DFT results

[HSE06] a Si dangling bond (backed by three Si) near the interface of HfO2 on Si(001), 0.7 Å into the Si from interface 2, the lower (001) face of Si against HfO2, total charge 0, reaction: among the atoms of Si-H + HCl, a step that breaks Si-H, O-H and Hf-Cl and forms Si-Cl, Hf-Cl, Hf-H and H-H (remark: one path at one site in one model; not checked against measurements): reaction energy (negative = exothermic) = -0.14 eV
[rev-vdW-DF2//r2SCAN+rVV10] GaN(0001) with H background coverage around the reaction site, reaction SiH4(g) + NH2* → NH(SiH3)* + H2(g) (exchange with a surface group; the two bonds swap partners) at a surface Ga atom, H on three top atoms in four, a neighbouring Ga bears H, 1.05 nm² cell (remark: not checked against measurements; a higher saddle may lie on the way; the saddle covers only a later part of the step; the saddle covers only part of the step; the surface rearranged as it relaxed): reverse barrier height with respect to the products in their adsorbed state = 0.34 eV